Simulation summary

Within DFT (LDA), a Ga dopant on a Si site in ZrPdSi (Pnma, no. 62) (site fraction 1/8) (remark: doubtful: it includes the strain energy of another functional's geometry) is found to have a substitution energy of 0.93 eV.

Within rVV10, a Te dopant on a Se site (3-fold site) in Bi₁₀Se₃ (R-3m, no. 166) (site fraction 1/12) is found to have a substitution energy of 0.25 eV.

Within r2SCAN+D3(BJ), a C dopant on a Si site (site 2 of 4) in HfTi₄Mo₃Si₈ (Pmm2, no. 25) (site fraction 1/16) (remark: doubtful: it includes the strain energy of another functional's geometry) is found to have a substitution energy of 0.93 eV.

Within MACE-MPA-0 (machine-learned potential), Bi substituting for Ni in Cs2Ni3S4 (P63/mmc) (1 in 12) is found to have a substitution energy of 1.84 eV.

An In dopant on a Ge site (site 1 of 3) in RhGe₄ (P3₁21, no. 152) (site fraction 1/24) was studied in hybrid DFT (HSE06), where its substitution energy equals 0.17 eV.

A Pt dopant on a Mn site in NaMnSi₂O₆ (C2/c, no. 15) (site fraction 1/4) was studied in hybrid DFT (HSE06), where its substitution energy equals 4.54 eV.

Se substituting for Te (site 4 of 5) in Cd2Zn3Te5 (R3m) (1 in 20) was studied in DFT (PBEsol), where its substitution energy equals -0.27 eV.

Within hybrid DFT (HSE06), a Sb dopant on a Fe site in cubic BaFeO₃ (site fraction 1/7) (remark: doubtful: it includes the strain energy of another functional's geometry) is found to have a substitution energy of -2.18 eV.